First-principles data

We ran revPBE on monoclinic FeCoB2 (No. 11) (uniaxial strain ∥ [001]: +3%) and found that its near-Fermi-level density of states (DOS, window half-width ≈ 0.2 eV) is 0.629 states/eV per atom, its spin polarization near the Fermi level is -65.61 % and its largest single-site spin moment (m_max) is 1.137 μB.
We ran WC on orthorhombic MoZrTi2Si4 (No. 47) (in the unit cell of HfZrTi2Si4) and found that its near-Fermi-level density of states (DOS, window half-width ≈ 0.2 eV) is 0.594 states/eV per atom.
We ran DFT-PBE on rhombohedral PbSiGe2 (No. 160) ((11-20) biaxial strain, ε = -1%) (remark: doubtful: the k-mesh, or the interpolation on it, may be too coarse) and found that its near-Fermi-level density of states (DOS, window half-width ≈ 0.2 eV) is 0.144 states/eV per atom and its average electron speed at the Fermi level is 5.942 10⁵ m/s.
We ran DFT-PBE on rhombohedral PbTiN2 (No. 166) (P = 2 GPa) and found that its near-Fermi-level density of states (DOS, window half-width ≈ 0.2 eV) is 0.153 states/eV per atom and its average electron speed at the Fermi level is 2.954 10⁵ m/s.
When a nanosheet of TaMoSeTe3 is calculated with LDA+SOC, the near-Fermi-level density of states (DOS, window half-width ≈ 0.2 eV) is 0.725 states/eV per atom.
We ran DFT-PBEsol on Ta5SbAs3 (Cm) (+2% biaxial strain in the (001) plane, other dimensions held) and found that its near-Fermi-level density of states (DOS, window half-width ≈ 0.2 eV) is 0.372 states/eV per atom, its energy relative to the unstrained structure is 14.21 meV atom⁻¹ and its mean in-plane normal stress in the tension-positive convention is 5.745 GPa.
We ran DFT-PBEsol on W3Ag (P2/m) (-3% uniaxial strain along [010], other dimensions held) and found that its near-Fermi-level density of states (DOS, window half-width ≈ 0.2 eV) is 0.657 states/eV per atom.
We ran DFT-PBE on monoclinic RhAgCu4 (No. 8) and found that its near-Fermi-level density of states (DOS, window half-width ≈ 0.2 eV) is 0.487 states/eV per atom.
When AlCu (R-3m) is calculated with r2SCAN+D3(BJ), the near-Fermi-level density of states (DOS, window half-width ≈ 0.2 eV) is 0.315 states/eV per atom.
When hexagonal GeC (No. 194) is calculated with WC, the near-Fermi-level density of states (DOS, window half-width ≈ 0.2 eV) is 0.274 states/eV per atom, the average electron speed at the Fermi level is 6.732 10⁵ m/s and the relative energy vs. the Cm polymorph is 521.2 meV atom⁻¹.
When β-MoB (No. 63) is calculated with WC, the near-Fermi-level density of states (DOS, window half-width ≈ 0.2 eV) is 0.447 states/eV per atom and the average electron speed at the Fermi level is 5.808 10⁵ m/s.
We ran LDA (VWN) on trigonal PdMoTe4 (No. 164) and found that its near-Fermi-level density of states (DOS, window half-width ≈ 0.2 eV) is 0.641 states/eV per atom.
When Ni3Ag3Sn2 (P-4m2) is calculated with PBE+SOC, the near-Fermi-level density of states (DOS, window half-width ≈ 0.2 eV) is 0.541 states/eV per atom.
When trigonal Ga2NP (No. 156) (-4.5% biaxial (0001) strain at constant perpendicular cell length) is calculated with DFT (LDA), the near-Fermi-level density of states (DOS, window half-width ≈ 0.2 eV) is 0.094 states/eV per atom.
We ran SCAN on orthorhombic Ag3Pd3Sn2 (No. 25) and found that its near-Fermi-level density of states (DOS, window half-width ≈ 0.2 eV) is 0.387 states/eV per atom.
We ran DFT-PBE on hexagonal NbSiC2 (No. 186) (P = 10 GPa) and found that its near-Fermi-level density of states (DOS, window half-width ≈ 0.2 eV) is 0.411 states/eV per atom.